{"formula": "ZrAuAl", "sg": "F-43m", "xc": "HSE06", "effective mass of electrons [m_e]": 0.33}
{"formula": "Cd2TeSe", "sg": "Pmc21", "xc": "r2SCAN", "effective mass of electrons [m_e]": 0.09}
{"formula": "NbRb₃S₂Te₂", "sg": "Fmm2", "xc": "PBEsol", "effective mass of electrons [m_e]": 1.00}
{"formula": "ZrSnS4", "sg": "C2/c", "case": "sheet, 1 layer", "xc": "GLLB-SC", "effective mass of electrons [m_e]": 0.53}
{"formula": "Na₃Ca₃Sb₂Bi", "sg": "P6̄2m", "xc": "r2SCAN", "effective mass of electrons [m_e]": 0.19}
{"formula": "Zr₃GeO₈", "sg": "P4̄3m", "xc": "HISS", "effective mass of electrons [m_e]": 2.06}
{"formula": "half-Heusler IrTaGe", "xc": "r²SCAN+D3(BJ)", "effective mass of electrons [m_e]": 0.28}
{"formula": "InGa5NP4As", "sg": "R3", "xc": "r2SCAN", "effective mass of electrons [m_e]": 0.09}
{"formula": "Cd₅Se₂STe₂", "sg": "Imm2", "xc": "r2SCAN", "effective mass of electrons [m_e]": 0.09}
{"formula": "MgZrNi2Bi2", "sg": "I-42d", "xc": "r2SCAN", "remark": "doubtful: the gap is so narrow that the bands may be inverted", "effective mass of electrons [m_e]": 0.48}
{"formula": "In5GaTeSe5", "sg": "Cm", "xc": "HISS", "effective mass of electrons [m_e]": 0.15}
{"formula": "MoSSe", "sg": "R3m", "case": "two-dimensional structure, layer count 2", "xc": "LDA", "remark": "doubtful", "effective mass of electrons [m_e]": 0.69}
{"formula": "ZrHfS₂Se₂", "sg": "Cm", "case": "two-dimensional structure, layer count 2", "xc": "r²SCAN+D3(BJ)", "remark": "doubtful", "effective mass of electrons [m_e]": 0.49}
{"formula": "Ga4Se3S", "sg": "Cm", "xc": "r²SCAN+D3(BJ)", "remark": "doubtful", "effective mass of electrons [m_e]": 0.39}
{"formula": "SrCO3", "sg": "P21/m", "xc": "LDA", "remark": "doubtful", "effective mass of electrons [m_e]": 1.09}
{"formula": "GaS₂", "sg": "P1̄", "xc": "HISS", "effective mass of electrons [m_e]": 0.42}